Calculated properties

Q: What does rev-vdW-DF2 give for SiH$_3$Cl* on Si-terminated tetragonal WSi$_2$(112) with F* preadsorbed at 12.1 nm⁻² (supercell area of 1.24 nm²) (remark: the surface itself rearranges; an adsorbed state may be short-lived; the layer has a lower arrangement that the search missed; the search may have missed a lower arrangement of the layer; may include a further rebuilding of the surface)?
A: The maximum Si-H bond length within the adsorbate is 1.49 Å and the intramolecular Si–Cl bond length of the adsorbed species is 2.08 Å.

Task: estimate the rev-vdW-DF2 result for Si2H6 adsorbed on Si-terminated MnP-type RhSi(011) (axes b < a < c) precovered with 8.8 Cl per nm² (1.58 nm² cell) (remark: an adsorbed state may be short-lived).
Answer: maximum Si-H bond length within the adsorbate 1.50 Å and d(Si–Si) in the adsorbate 2.35 Å